## Ti (0001) deposited on cubic perovskite-type KMgF₃ (110)
r²SCAN+rVV10 results
remark: this method failed a lab check: a work of adhesion's change between two substrates
interfacial work of separation: 1.09 J/m²
interfacial work of adhesion (bounded above by 2γ of the metal): 1.09 J/m²
contact angle θ: 123 degrees

## SrPd₅ (0001) (P6/mmm) deposited on HoS (100) (Fm3̄m)
r²SCAN+rVV10 results
interfacial work of separation: 2.82 J/m²
shortest film–substrate distance: 2.56 Å
CPD: 2.69 eV

## ScSi(010)/Si(001) interface with Sb substituted for Si, 1.69×10¹⁴ atoms/cm²
r2SCAN results
remark: a lone dopant may differ; an idealized interface; this method failed its lab check
E(solute at interface) − E(solute in bulk ScSi): -0.33 eV
site energy inside ScSi with respect to that inside Si: -0.74 eV

## MnPt (001) (P4/mmm) on top of InP (110) (F4̄3m)
r²SCAN+rVV10 with HSE06 band edges results
remark: this method failed a lab check: a barrier's change between two metals on one substrate
electron Schottky barrier: 0.24 eV
hole Schottky barrier: 1.15 eV

## amorphous SiO₂/largely crystalline HfO₂ with a mixed oxide layer of 75% Ta and 25% Sc
r²SCAN with HSE06's opening results
remark: a learned potential made the glass
calculated slab band gap: 4.776 eV

## YSi₂ (101) (I4₁/amd) deposited on CuAlS₂ (101) (I4̄2d)
r²SCAN+rVV10 results
shortest film–substrate distance: 2.27 Å
interface dipole barrier: -1.27 eV

## 4H SiC(0001)A on P-3m1 ZrS2(0001)
r²SCAN+rVV10 results
interfacial work of separation: 1.67 J/m²
shortest film–substrate distance: 1.77 Å
interface dipole barrier: -0.63 eV

## crystalline IrNb on amorphous HfSiO4 with 4.5 O/nm² between them
r²SCAN with HSE06 band edges results
remark: a learned potential made the glass; doubtful
hole Schottky barrier: 3.994 eV

## I-42d CuAlTe2(110) on I-42d AgInSe2(110)
HSE06 results
remark: not checked against measurements
valence-band offset (CuAlTe₂ minus AgInSe₂): 0.63 eV
conduction-band offset (CuAlTe₂ minus AgInSe₂): 1.85 eV

## junction between Zn₀.₉₃₇₅Cd₀.₀₆₂₅Te and GaSb on GaSb(110)
HSE06 + SOC results
remark: this method failed a lab check: barrier for electrons
conduction-band offset (GaSb minus Zn₀.₉₃₇₅Cd₀.₀₆₂₅Te): -0.542 eV

## C2/m Pt3Si(110) on Cmcm MgTi2O5(110)
r²SCAN+rVV10 results
remark: this method failed a lab check: work of separation
interfacial work of separation: 1.33 J/m²

## TaSi₂ on Si (110), with O segregated at the interface
r²SCAN with HSE06 band edges results
remark: this method failed its lab check
electron Schottky barrier: 0.45 eV
hole Schottky barrier: 0.67 eV

## WSeS on HfSe2
HSE06 with r²SCAN's spin-orbit shift results
calculated band gap Eg of HfSe₂: 1.132 eV
calculated band gap Eg of WSeS: 1.904 eV

## Fm-3m ZrC(100) on F-43m CdSe(110)
r²SCAN+rVV10 results
shortest film–substrate distance: 2.32 Å
interface dipole barrier: -0.96 eV

## Ti₅Te₄ (100) (I4/m) on top of ZrO₂ (110) (Fm3̄m)
r²SCAN+rVV10 with HSE06 band edges results
remark: this method failed a lab check: a barrier's change between two metals on one substrate
electron Schottky barrier: 0.23 eV
hole Schottky barrier: 4.76 eV

## Lu₂SiO₅ (101̄) (C2/c)/AgAlTe₂ (101) (I4̄2d)
r²SCAN+rVV10 with HSE06 band edges results
valence-band offset (Lu₂SiO₅ minus AgAlTe₂): -3.15 eV
conduction-band offset (Lu₂SiO₅ minus AgAlTe₂): 1.41 eV